At the ωB97X-D3(BJ) level, gaseous GaH(NH2)2 (name: diamidohydridogallium) shows a Hirshfeld partial charge on gallium of 0.48 e, a charge from Hirshfeld population analysis on the lone H bound to the central Ga of -0.12 e and a sum of Hirshfeld atomic charges within each amido ligand of -0.18 e.
According to ωB97M-V//r2SCAN+rVV10, the reaction O-H* + SiH3(NiPr2) → O-SiH2(NiPr2)* + H2 (SiH3(NiPr2) = (diisopropylamino)silane) on amorphous SiO2 with 4.1 OH/nm² (slab cell with a surface area of 1.45 nm²) (remark: r2SCAN+rVV10 missed its lab check on barriers; one patch of a glass that a learned potential made; the adsorbed and transition states count from slightly different forms of the surface; the slab has a lower form) has a ΔE‡ (from the adsorbed state) of 1.67 eV.
At the harmonic transition-state theory on optB88-vdW//rev-vdW-DF2 level, the CH3N(CH3)CH2C(CH3)(O)O + O → CH3N(CH2)CH2C(CH3)(O)O + OH reaction with all species adsorbed on Cu(111) (remark: the same calculation in rev-vdW-DF2 missed its lab check on barriers) shows a log10(kf/s⁻¹) at 200 °C, per site at unit coverages of 4.6, a log10(kf/s⁻¹) at 300 °C, per site at unit coverages of 6.3, a log10(kf/s⁻¹) at 400 °C, per site at unit coverages of 7.5 and a log10(k_rev/s⁻¹) at 300 °C, per site at unit coverages of 5.9.
At the B2GP-PLYP-D3(BJ)//ωB97X-D3(BJ) level, the loss of Br⁻ from PtBr2(CO)2 on gas-phase electron attachment to leave neutral PtBr(CO)2 (remark: not checked against measurements) shows a thermochemical threshold at 0 K of -0.32 eV.